Calculations on GaMgPd2Sr(100) surface (I-4m2, no. 119) (d_slab = 4.2 Å) with HISS+SOC (remark: doubtful: it includes the strain energy of another functional's geometry) yield a surface energy γ of 0.84 J/m2. With rigid-ion Morse (force field), we obtain for a (001) slab of spodumene (AlLiO6Si2) (d_slab = 9.8 Å) a surface energy γ of 2.04 J/m2. Calculations on B2 GaRh(110) surface (Pm-3m, no. 221) (d_slab = 10.6 Å) with DFT (PBEsol) yield a surface energy γ of 1.44 J/m2. With r²SCAN+rVV10, we obtain for the (111) surface of AuGa2 (Fm-3m) (14.0 Å film) (remark: doubtful: it includes the strain energy of another functional's geometry) a surface energy γ of 0.94 J/m2. Calculations on AsNb2Ta(100) surface (I-4, no. 82) (d_slab = 10.3 Å) with BEEF-vdW (remark: doubtful: it includes the strain energy of another functional's geometry) yield a surface energy γ of 2.24 J/m2. With DFT (LDA), we obtain for AlCaCu2(10-10) surface (P63/mmc, no. 194) (d_slab = 7.3 Å) (remark: doubtful: it includes the strain energy of another functional's geometry) a surface energy γ of 1.70 J/m2. Calculations on Co3NiRh2(11-20) surface (P3m1, no. 156) (d_slab = 3.9 Å) with DFT (PBEsol) yield a surface energy γ of 2.75 J/m2. With DFT (LDA), we obtain for Ag2AuS2(101) surface (I4/mmm, no. 139) (d_slab = 10.8 Å) (remark: doubtful: it includes the strain energy of another functional's geometry) a surface energy γ of 0.38 J/m2. With SG4, we obtain for C2NiSc(100) surface (P4/nmm, no. 129) (d_slab = 5.0 Å) (remark: doubtful: it includes the strain energy of another functional's geometry) a surface energy γ of 2.27 J/m2. With DFT (r2SCAN), we obtain for AlAs3Ga3Sb(11-20) surface (R3m, no. 160) (d_slab = 10.2 Å) a surface energy γ of 0.65 J/m2. Calculations on ordered Cd0.2Zn0.8Te(100) surface (I-4, no. 82) (d_slab = 14.6 Å) with r²SCAN+D3(BJ)+SOC (remark: doubtful: it includes the strain energy of another functional's geometry) yield a surface energy γ of 0.70 J/m2. With HISS+SOC, we obtain for Cu2LaO4Y(11-20) surface (P-3m1, no. 164) (d_slab = 3.7 Å) (remark: doubtful: it includes the strain energy of another functional's geometry) a surface energy γ of 0.70 J/m2. With hybrid DFT (HSE06), we obtain for BCaN3Sr2(110) surface (P4/mmm, no. 123) (d_slab = 10.4 Å) a surface energy γ of 0.50 J/m2. With DFT (r2SCAN), we obtain for CHf3N2Nb(010) surface (Imm2, no. 44) (d_slab = 9.0 Å) a surface energy γ of 1.60 J/m2. Calculations on Ni2SnZr(10-10) surface (P63/mmc, no. 194) (d_slab = 11.0 Å) with HISS (remark: doubtful: it includes the strain energy of another functional's geometry) yield a surface energy γ of 2.28 J/m2. With hybrid DFT (HSE06), we obtain for CrNTa(10-10) surface (P31m, no. 157) (d_slab = 13.1 Å) (remark: doubtful: it includes the strain energy of another functional's geometry) a surface energy γ of 0.38 J/m2.